* HI adsorbate on the clean (111) surface of iridium, non-dissociative adsorption, θ = 0.98 nm⁻²: RPBE (remark: at best metastable, as a reacted form is lower in r2SCAN+rVV10) shortest I(adsorbate)-Ir(surface) bond length 2.75 angstrom
* SiFI3 adsorbed on Si-terminated IrSi(011) (axes b < a < c): rev-vdW-DF2 (remark: some starts fell apart, so it may be short-lived) shortest adsorbate-to-substrate I–Ir bond distance 3.04 angstrom, fluorine–silicon bond length in the adsorbate 1.60 angstrom, longest Si–I bond in the adsorbed species 2.49 angstrom